Calculated properties

Q: What does GGA-PBEsol give for the band of the Si-O stretch of OH bonded to Si (mixed with the bend of OH bonded to Si; motion of the slab's own bonds; 10 modes per cell) at the reacting site before the step O-H* + HfCp2Cl2 → O-Hf(C5H5)2Cl* + HCl on α-cristobalite SiO2(101) surface with 4.9 single silanol groups per nm² (supercell cross-section 1.6 nm²) (remark: not checked against measurements; rough, from few k-points)?
A: The infrared intensity (per cell, summed over both in-plane directions) is 1200 km/mol.